DFT results

| Crystal | Symmetry | Theory | Result |
|---|---|---|---|
| HfRu2TiO8 | Cmmm | r²SCAN | K0 243 GPa |
| GeHfO3 | P21/m | TPSSh | calculated electronic band gap 3.30 eV |